compound  space group  theory  remark  formation energy per atom [eV/atom]  experimental value
B2BrI5  No. 6  PET-OMat-S+D3(BJ) (machine-learned potential)  -  -0.41  -
Ca2SnTe3  No. 71  WC  doubtful: it includes the strain energy of another functional's geometry  -1.18  -
Cu3Au-type ZrPt3  -  RPA@r2SCAN  -  -1.09  ZrPt3 (P63/mmc): formation enthalpy = -552 kJ/mol, or -1.43 eV/atom (298 K)
K2CdThTe2S2  No. 10  PET-MAD-S 1.6+D3(BJ) (machine-learned potential)  -  -1.50  -
LaCoNiGa5  No. 44  DFT (r2SCAN)  -  -0.50  -
Ca4IrRhAg2N2  No. 139  DFT (PBEsol)  -  -0.59  -
HfZr2TiO8  No. 35  DFT (PBEsol)  -  -3.40  -
MgSnTe  No. 216  PET-MAD-S 1.6 (machine-learned potential)  -  0.18  -